Simulation summary

Formula	Symmetry	Case	Method	Remark	Result	experiment
beta-moly disilicide(0001) surface	-	8.8 Å thick layer	SCAN	-	E_vac − E_F 4.14 eV	MoSi2 (I4/mmm): work function 4.73 eV
La4Mn3FeSi4	I-42m	-	DFT-PBE	doubtful: it includes the strain energy of another functional's geometry	enthalpy of mixing ΔH_mix from the P4/nmm end members LaFeSi and LaMnSi 9.291 meV atom⁻¹	-
Hf2ZrC3(10-10) surface	P-3m1	11.3 Å thick layer	DFT-PBEsol	-	average nearest-neighbor distance 2.207 Å; vertical distance between the film's topmost and bottommost nuclei 10.00 Å; shortest interatomic distance d_min 2.118 Å	-
CaCdC2O6	R-3	-	DFT-PBEsol	-	mass density 3.823 g cm⁻³; average nearest-neighbor distance 1.500 Å; a-axis lattice constant 4.987 Å; cell parameter along the c axis 16.49 Å; mean Ca–neighbor distance (6 nearest neighbors) 2.342 Å; mean Cd–neighbor distance (6 nearest neighbors) 2.305 Å	-
Ti2GeO6	C2	-	SevenNet-l3i5+D3(BJ) (machine-learned potential)	doubtful: the cell and its end members may not have kept one structure	enthalpy of mixing ΔH_mix from the P3221 end members TiO2 and GeO2 -4.215 meV atom⁻¹	-
FePd	R-3m	(11-20) surface, 5.4 Å film	DFT-PBE	-	γ_surf 1.64 J m-2	-
Ge4CSi3	P3m1	-	GFN1-xTB (tight binding)	-	mean atomic volume 20.3 A^3/atom	-
Na3Sn	I4/mmm	Sn-site In, on 1 of 8 sublattice sites	DFT-PBEsol	doubtful	substitution energy E_sub 0.40 eV	-
TiPtSi2	Pmn21	(100) surface, 8.0 Å film	DFT-PBE	doubtful: it includes the strain energy of another functional's geometry	γ_surf 1.05 J m-2	-
boron nitride	P-6m2	2D slab, 1L	DFT (LDA)	-	ionisation energy 6.11 eV	-
strontium tungsten oxide	C2/c	neutral interstitial O, 24 atoms per supercell	PBE0@PBE	-	theoretical largest gap near E_F 6.587 eV; theoretical energy gap between occupied and unoccupied states 6.587 eV	-
Ga2AlN3(11-20) surface	P3m1	7.9 Å thick layer	DFT-PBEsol	-	EA 3.93 eV	-
CdInGaO4	Imma	neutral missing O atom (next to 1 Cd, 1 Ga and 2 In), 28 atoms per supercell	HSE06@PBE	-	theoretical largest gap near E_F 0.974 eV; theoretical energy gap between occupied and unoccupied states 0.974 eV	-
Re2C	P63/mmc	Re-site Mn, on 1 of 16 sublattice sites	MACE-MPA-0 (machine-learned potential)	-	substitution energy E_sub 0.27 eV	-
ordered Ge0.8Si0.2(100) surface	C2/m	17.1 Å layer with hydrogen surface passivation	DFT-PBE	doubtful: it includes the strain energy of another functional's geometry	surface energy referenced to the bulk and molecular H2 0.429 J m-2	-
SnSi2Ge3	P3m1	neutral Si-on-Ge antisite (site 4 of 6), 48-atom cell, from the pure elements	DFT (r2SCAN)	-	formation energy E_f 0.07 eV	-